Compound; Space group; System; Theory; Remark; Magnetic moment [μB/atom]
CaMn3Si7; R-3c, rhombohedral; -; PBE; -; 0.6
Lu2Mn2Ge3Si; Immm, orthorhombic; -; PBE; -; 0.5
ScAg2CoF7; Imma; -; r2SCAN; -; 0.0
RuMnO4; Cmmm; -; PBE; doubtful; 0.2
RuFe; Pm-3m; -; PBE; -; 1.5
Li6Mn2CoO6; C2/c; -; PBE+U; -; 0.0
V2SSe3; P3m1, trigonal; biaxially strained by -1% in the (0001) plane; LDA; -; 0.1
RbV2O5; Pmmn, orthorhombic; -; HSE06; -; 0.1
MnV2RuO6; R3, rhombohedral; -; HSE06; doubtful; 0.7
Co3PdB2; Fmm2, orthorhombic; under uniaxial strain of -1.5% in the [001] direction; RPBE; -; 0.5
NiAs-type FeO; -; under uniaxial strain of +1.5% in the [11-20] direction; LDA; -; 0.0
CoRh2O4; Fd-3m; -; PBEsol+U; -; 0.0